r²SCAN on r²SCAN+rVV10 geometries predicts that intact adsorbed Hf(NMe2)4 on AlN(10-10), with one F on each top Al and one H on each top N (areal coverage of 1.08 per square nanometer) has a vacuum level with the adsorbate relative to that of the adsorbate-free surface of -1.31 eV.
HSE06 on r²SCAN geometries gives an O atom (bonded to 2 Ga and 1 Zn at 1.84 to 1.96 Å) in amorphous Ga-Zn oxide (Ga:Zn = 2:1) (defect-free, quenched sample 4) (remark: such values missed their lab check; a learned potential made the glass) a ¹⁷O quadrupolar coupling constant C_Q of 6.42 MHz.
HSE06-D3(BJ)//r²SCAN+rVV10 gives the reaction Hf* + 4 F* + 4 iPrOH(g) → Hf vacancy + Hf(OiPr)4(g) + 4 HF(g) at a top Hf atom (originally bonded to 6 F; already out on the surface, 6.3 Å from its lattice site) on F-covered monoclinic HfO2(-111), 18.3 F atoms/nm² (restructured surface, 1.31 nm² supercell) (remark: r2SCAN+rVV10 missed its lab check on which materials etch; the surface has many rebuilt forms, and lower ones may exist; the surface is metastable, as it has a lower form) an overall reaction energy per atom removed of 4.00 eV.
DFT-r2SCAN gives a Zn atom (bonded to 4 O and 1 H; to 4 O without the defect; 1.90 Å from the defect) at an O vacancy holding one H (charge -1; as H on metal; the missing O was bonded to 2 Ga and 2 Zn; nearest metals Ga at 1.1 Å, Ga at 1.7 Å, Zn at 2.3 Å, Zn at 2.4 Å and Zn at 3.5 Å) in amorphous Ga-Zn oxide (Ga:Zn = 1:1) (remark: not checked against measurements; a learned potential made the glass; metals trap two of the electrons; without the cell's charged background, about 0.2 eV higher per unit of positive charge; with the core hole its sign may differ) a Zn 1s binding energy shift without final-state effects, relative to the Zn average in the defect-free film of -0.15 eV and an initial-state Zn 1s core-level binding energy shift relative to the same atom in the defect-free structure of -0.04 eV.
rev-vdW-DF2 gives an ordered monolayer of the carboxylic acid C5H10O2 (R-COOH → RCOO* + ½ H2, R = butyl) on Ta(110) (clean surface) (areal density 3.72 nm⁻², 2-molecule supercell) (remark: not checked against measurements; a carboxylate has bent over, and binds through its carbon too) a monolayer formation energy per molecule from the uncoated substrate and the vapor (negative values favorable) of -3.73 eV and an area-normalised energy of reaction between the uncoated substrate and the vapour (negative when exothermic) of -13.9 eV/nm².
r²SCAN with HSE06 band edges predicts that the Au_Al defect in monoclinic Al7 B1 N8 (space group Cm) (ordered compound, not a random alloy, Wyckoff site 4b, 4 × N at d_avg = 1.90 Å) has an upper limit of the stable charge-state range of 2 e and a q_min (lowest stable charge state) of -2 e.
HSE06 on r²SCAN geometries gives an In atom (with a share of the trapped electrons; neighbours O at 2.11, 2.12, 2.18 and 2.28 Å; nearest metal Zn at 3.07 Å; 2.79 Å from the defect) at interstitial H (charge -1; as a hydroxyl; nearest metals Zn at 2.4 Å, Zn at 2.7 Å, Zn at 2.7 Å, In at 2.8 Å and In at 2.9 Å) in amorphous InZnO_x (In/Zn = 2/1) (remark: such values missed their lab check, which had only other elements; a learned potential made the glass; it may ionize in a larger cell; metals trap two of the electrons, and in HSE06 such forms are almost never as stable as charge +1; includes a lasting rearrangement of the glass) a ¹¹⁵In quadrupolar coupling constant C_Q of 192 MHz and an electric field gradient asymmetry parameter of 0.57.
DFT-HSE06 gives V_N near the interfaces of SiO2 on polar-terminated GaN (3.9 Å into the GaN from interface 1, the Ga face, (0001), of GaN against SiO2, total charge +1, reaction: the N vacancy + H2 → 2 H on its cations) (remark: one path at one site in one model; the H2 is bound to the site; the products have a lower arrangement; not checked against measurements) a reverse energy barrier of 1.93 eV and an energy change of the reaction (products minus reactants) of -1.83 eV.
HSE06 on r²SCAN geometries gives an O atom (bonded to 2 In and 1 Ga; 3.82 Å from the defect) at interstitial H (charge -1; as a hydroxyl; nearest metals Zn at 2.3 Å, In at 2.6 Å, In at 2.6 Å, Zn at 2.9 Å and In at 3.0 Å) in In-Ga-Zn oxide (amorphous, 4:1:1 metal atomic ratio) (remark: such values missed their lab check; a learned potential made the glass; it may ionize in a larger cell; metals trap two of the electrons, and in HSE06 such forms are almost never as stable as charge +1) a ¹⁷O quadrupolar coupling constant C_Q of 4.66 MHz.
DD-r²SCAN predicts that the O_i–Ti_Zr center in m-ZrO2 (most stable configuration of each charge state) (remark: not checked against measurements) has a minimum principal component of the elastic dipole tensor, charge state -2, Fermi level at the valence band maximum (positive for expansion) of -7.4 eV, a middle principal elastic dipole moment at charge -2, Fermi level at VBM (sign convention: positive expands the crystal) of -4.2 eV and a P1 in the -2 charge state for EF = Ev (elastic dipole principal values ordered P1 ≥ P2 ≥ P3, positive for dilatation of the crystal) of 2.7 eV.
r²SCAN+rVV10 predicts that tetragonal ZrO2 (P42/nmc) with cation sites 3.12% occupied by Sr and O sites 1.56% vacant for compensation and 3.12% vacant uncompensated (fully relaxed Zr31SrO61 supercell, one special quasi-random structure) has a mean net Bader charge of Sr of 1.59 e, a mean net Bader charge of Zr of 2.62 e and a mean net Bader charge of O of -1.36 e.
HISS predicts that Si on C's site next to interstitial H in 4H-SiC (space group P63mc) (on the quasi-cubic site of C, net spin 1 μB at charge 0 and 0 μB at charge -1, in a metastable form at charge 0) (remark: one charge is never the lowest (negative U)) has a configuration-coordinate difference ΔQ between the q = 0 and q = -1 equilibrium geometries of 0.84 amu^½ Å and a max. atomic displacement, 0/-1 of 0.10 Å.
PBEsol ΔSCF on r²SCAN+rVV10 geometries gives an F atom (bonded to Mo, and to Ti of the surface; F-Mo 2.06 Å, F-surface Ti 2.03 Å) of intact adsorbed MoF6 on hydroxylated anatase TiO2(001) slab with 4.7 terminally bound OH per nm² of surface (areal coverage of 0.78 per square nanometer) (remark: its lab check passed, but had no case like this; the real surface's full reconstruction is left out; at best metastable, as a reacted form is lower) a F 1s binding energy (referenced to the vacuum level of the adsorbate-free surface, calibrated to one measured line) of 690.80 eV.
HSE06 (partly with r²SCAN force constants) + T-matrix and Boltzmann transport gives interstitial Zn in α-Ga2O3 (space group R-3c) (charge +2, no free-carrier scattering, 1e20 defects/cm³) (remark: the same calculation in r2SCAN missed its lab check on dopants that give free carriers; the defect's scattering is probably a little low) an in-plane (⊥ c) lattice thermal conductivity at 300 K of 11.4 W/(m·K) and a phonon thermal conductivity parallel to the c-axis at T = 300 K of 12.7 W/(m·K).
rev-vdW-DF2 gives adsorbed CH3F on Si-terminated Mo5Si3(110) a C-H bond length of the adsorbed species of 1.10 Å and a C-F bond length of the adsorbed species of 1.41 Å.
r²SCAN with half a core hole predicts that an O atom (neighbours In at 2.00 Å (which has 6 O), In at 2.10 Å (6 O), In at 2.10 Å (5 O); 3.4 Å from the defect) at an O vacancy (charge 0; the missing O was bonded to 2 In and 2 Zn; nearest metals Zn at 1.6 Å, In at 1.7 Å, In at 2.4 Å, Zn at 2.4 Å and Zn at 3.7 Å) in In-Ga-Zn oxide (amorphous, 2:1:3 metal atomic ratio) (remark: such values missed their lab check; a learned potential made the glass) has an E_onset(with defect) − E_onset(without defect) for the same atom's O K-edge absorption of -0.38 eV and an O K-edge XAS centroid shift vs. the same atom in the defect-free structure of 0.07 eV.
rev-vdW-DF2//r²SCAN+rVV10 gives the etch step (*O)SiF3 + HF(g) + NH3(g) → *OH + NH3(g) + SiF4(g) (HF breaking the last Si-O back bond, with NH3 as the proton's relay; once the site has reacted with 1 HF) on α-quartz SiO2(0001) with 9.7 geminal silanols per nm² (1.44 nm² cell) (remark: r2SCAN+rVV10 missed its lab check on barriers; a barrierless path may exist; a lower path may exist) an ETS − E_intermediate of 1.35 eV, a transition-state energy relative to the separated reactants of -0.33 eV, an activation energy of the reverse reaction, measured from the adsorbed products of 1.02 eV and a maximum energy climb along the path through desorption, from any state to a later one of 1.35 eV.
HSE06 on r²SCAN+rVV10 geometries gives antipolar orthorhombic (Pbca) ZrO2 doped with 6.25 cat.% La, charge-compensated by oxygen vacancies on 1.56% of the O sites (lattice-matched to the polar phase's (111) plane under +3% biaxial strain, own minimum-energy orientation, cation disorder from a single Zr30La2O63 SQS) (remark: not checked against measurements) a ΔE relative to the m-phase film of 33.9 meV per formula unit.
HSE06 ΔSCF on r²SCAN geometries gives the Si_Ga–Be_Ga center in As1 Ga1 (charge 0, atom: Si with 4 As at 2.39 to 2.41 Å, part of the defect) (remark: such values missed their lab check; one k-point can split like atoms by about 0.3 eV; the frozen core may make Si's shifts 10 to 20% too large) a Si 2p BE shift referenced to the silicon-on-gallium defect with charge +1 of -0.27 eV.
HSE06 on r²SCAN geometries gives an O atom (bonded to 4 In at 2.07 to 2.47 Å) in amorphous In-Ga-Zn oxide (In:Ga:Zn = 1:1:2) (defect-free, quenched sample 7) (remark: such values missed their lab check; a learned potential made the glass) a ¹⁷O quadrupolar coupling constant C_Q of -4.24 MHz.
RPBE on r²SCAN geometries gives Pd migration by the vacancy mechanism in TaB2 (space group P6/mmm) (on Ta's site, paired with a vacancy of Ta) (remark: not checked against measurements) a vacancy–solute binding energy, positive for attraction of 0.10 eV.
r²SCAN+rVV10//rev-vdW-DF2 gives O* + NH* → N* + OH* on Pt(111) (remark: not checked against measurements) a reaction energy E_rxn, non-interacting separate adsorbates of 0.43 eV.
TASK on r²SCAN geometries predicts that Ge (Fd-3m) with Mg on 1.56% of the Ge sites (6.8×10²⁰ cm⁻³) (periodic array of neutral dopants, at the undoped r2SCAN lattice, no spin-orbit coupling, conduction band edge taken at L) (remark: the same calculation in HSE06 missed its lab check; the band edge that is followed isn't the host's outermost in this method) has a calculated ΔEg (undoped host, same hole density, jellium background) of 0.017 eV.
DFT-HSE06 gives Ti on Si's site in Si2N2O (space group Cmc21) (net spin 0 μB at charge 0 and 1 μB at charge -1) a (-/0) defect level above the top of the valence band of 4.30 eV and a (-/0) defect level below the bottom of the conduction band of 2.29 eV.
rev-vdW-DF2 gives the reaction SiH3N(CH3)2* → N(CH3)2* + SiH3* on Si-terminated PtSi(011) (axes b < a < c) precovered with 3.8 CH2CHCH2 per nm² (1.58 nm² cell) a N-Si separation at the saddle point for the dissociating bond of 1.99 Å, an imaginary frequency of the transition state (magnitude, rigid slab) of 221 cm-1, a net QTAIM charge on the adsorbate in the transition state of -0.22 e and a zero-point vibrational energy correction to the forward reaction barrier of 0.04 eV.
DFT-HSE06 predicts that the B_N defect in hexagonal BN (at the measured lattice, charge +1, spin 1/2, about C1 symmetry, nucleus: B with 2 N at 1.41 to 1.44 Å and 1 B at 1.71 Å, 1.71 Å from the atom with the most spin) (remark: the state is in doubt; in a test radical the isotropic part was over 25% off the all-electron value) has a ¹¹B Fermi contact term A_iso of 78.2 MHz and an axial part b of the boron-11 hyperfine tensor (where A∥ = a + 2b) of 13.1 MHz.
rev-vdW-DF2 predicts that SiCl3* on O-precovered Ni-terminated δ-Ni2Si(100) (cell axes ordered b < a < c, 7.6 O per nm²) (1.05 nm² of surface per periodic cell) (remark: this method missed its lab check on clean surfaces; the surface itself rearranges; the layer rearranges into a higher form than its reference, and a lower one may exist; the layer has a lower arrangement that the search missed; may include a further rebuilding of the surface) has a formation energy relative to HCl(g), SiH4(g) and H2(g) of -3.67 eV and a change in adsorption energy relative to the clean surface (positive = weaker binding) of 0.30 eV.
optB88-vdW//rev-vdW-DF2 predicts that the reaction Co(EtCp)* + H* → Co* + EtCpH* on Co/Si-terminated CoSi2(110) (EtCpH: 1-ethylcyclopentadiene) (remark: the same calculation in rev-vdW-DF2 missed its lab check) has an ETS − EIS, with the reactants adsorbed separately as the initial state of 1.02 eV.
DFT-r2SCAN predicts that tetragonal Ir1 O2 (space group P42/mnm) (rutile-type structure, shear on (001) along [010], other stresses relaxed) (remark: run without spin, though a magnetic state lies lower at the highest stress) has an ε⊥ (normal to the slip plane) at shear strain γ = 36.8% of -2.7 % and an ε⊥ (normal to the slip plane) at shear strain γ = 38.5% of -3.9 %.
HSE06 on r²SCAN geometries predicts that an O atom (bonded to 4 Zn; 3.93 Å from the defect) at an O vacancy with one H 3.0 Å away (charge -1; as H on metal; the missing O was bonded to 1 Ga and 2 Zn; the metals nearest to the vacant site are Ga at 1.6 Å, Zn at 1.7 Å, Zn at 2.0 Å, Zn at 3.0 Å and Zn at 3.2 Å) in In-Ga-Zn oxide (amorphous, 5:1:3 metal atomic ratio) (remark: such values missed their lab check; a learned potential made the glass; it may ionize in a larger cell; metals trap two of the electrons, and in HSE06 such forms are almost never as stable as charge +1) has a ¹⁷O quadrupolar coupling constant C_Q of 3.24 MHz.
RPBE//r²SCAN+rVV10 predicts that the reaction Ca* + WCl6(g) → [1 W in Ca's place, with 4 Cl adsorbed]* + CaCl2(g) at a top Ca atom (originally bonded to 5 O) on clean (100) surface of CaO (simulation cell with a 1.37 nm² cross-section parallel to the surface) (remark: not checked against measurements) has a ΔE_rxn of the conversion of -4.90 eV.
PBEsol on HSE06 geometries gives the Hf_Al defect in theta-Al2O3 (space group C2/m) (charge 0, spin 1/2, on the Al site with 6 O at a mean 1.93 Å, about Cs symmetry, nucleus: O with 3 Al at 1.78 to 1.84 Å, 3.15 Å from the atom with the most spin) a ¹⁷O A_iso of -104 MHz, a uniaxial hyperfine constant b of the oxygen-17 nucleus (A∥ = a + 2b) of -8.45 MHz, an electric quadrupole interaction constant eQV_zz/h of O-17 of 3.20 MHz and a ∫(ρ↑ − ρ↓) dV over the atom's Voronoi cell of 0.077 electrons.